DFT results

formula	symmetry	case	theory	remark	result
(100)-oriented monoclinic TaNi<sub>4</sub>Ga surface	C2/m	6.4 Å film	DFT-PBEsol	-	surface energy γ 2.1 J/m^2
AlBP2	Pmn21	neutral P vacancy (4-fold site), 32-atom cell	HISS	doubtful	theoretical width of the largest electronic gap close to E<sub>F</sub> 0.748 eV